crystal	symmetry	functional	bulk modulus [GPa]
SrAg2Zn2	I4/mmm	r2SCAN	58